compound  space group  system  theory  distance between In and its closest neighboring atom at the core, charge -1 [angstrom]  Löwdin charge on In at the dislocation core in charge state -1 [e]  lowest-energy site to core center distance (q = -1) [angstrom]  excess Voronoi volume of its most stable site in the clean dislocation core, for charge state -1 [%]
SiC  P63mc  In on Si's site at the C core of the basal 90° Shockley partial, 4H polytype, Burgers vector 1/3⟨1-100⟩, line along ⟨11-20⟩, glide plane (0001), core structure: glide set, with the single-period reconstruction, one defect per 12.3 Å of line  r2SCAN meta-GGA  2.15  0.68  3.1  6.3